First-principles data

Crystal & Symmetry & System & Method & Result \\
\hline
CoMoN2 & P63/mmc & (10-14) surface, no spin & DFT-PBEsol & surface formation energy 2.15 J m⁻² \\
Y2Ge & R-3 & - & PET-OMat, harmonic, on a structure that the potential relaxed and DFT didn't & minimum optical mode frequency at Γ from a machine-learning force field (MLFF, imaginary modes negative) 27 1/cm; MLIP highest zone-center phonon frequency without the non-analytical correction 206 1/cm; lowest vibrational wavenumber among modes that double the unit cell (machine-learned force field, negative when imaginary) 14 1/cm; wavenumber of the largest imaginary mode from a machine-learned force field (written as negative, 0 if absent) 0 1/cm; MLIP maximum phonon frequency 206 1/cm; mean phonon frequency ⟨ω⟩ (MLIP) 127 1/cm \\
YNiZn4 & P6_3/mmc & - & DFT (r2SCAN) & net magnetic moment μ 0.00 μ_B/atom \\
LiCoBr2F & P-1 & - & r2SCAN+U & crystal density 3.98 g cm⁻³; signed distance to the hull of all other phases (positive above) 102 meV per atom \\
NdFe10Si2 & Immm & - & DFT (r2SCAN) & crystal density 7.32 g cm⁻³; signed distance to the hull of all other phases (positive above) 63 meV per atom; electronic density of states at the Fermi level N(E_F) 0.57 per eV per atom \\
La5Ni2As & P2_1/c & - & DFT (r2SCAN) & crystal density 6.76 g cm⁻³; signed distance to the hull of all other phases (positive above) 54 meV per atom; E_coh per atom 4.54 eV atom⁻¹; electronic density of states at the Fermi level N(E_F) 0.93 per eV per atom \\
Al4SiC2 & P63/mmc & - & DFT (r2SCAN) & enthalpy of formation 0.00 eV atom⁻¹ \\
TiW2O7 & P2_1 & - & r2SCAN+U+rVV10 & crystal density 7.73 g cm⁻³; signed distance to the hull of all other phases (positive above) 28 meV per atom \\